When ordered AlP0.5As0.5 (No. 122) is calculated with MACE-MPA-0 (machine-learned potential), the shear modulus (Hill average) is 41.39 GPa, the Young's modulus (Hill average) is 107.9 GPa, the elastic constant C11 is 127.8 GPa, the elastic constant C12 is 73.80 GPa, the elastic constant C13 is 74.42 GPa and the elastic constant C33 is 125.3 GPa.
We ran GGA-PBEsol on a Nb2CN(100) slab (No. 44) (7.4 Å thick layer) and found that its density of states within about 0.2 eV of the Fermi level is 0.712 states/eV per atom.
We ran r²SCAN on the (101) surface of Pd2Al (I4/mmm) (14.1 Å film) (remark: doubtful) and found that its density of states within about 0.2 eV of the Fermi level is 0.342 states/eV per atom.
We ran HSE on NaAcTe2 (No. 166) and found that its volume is 37.0 Å³ per atom.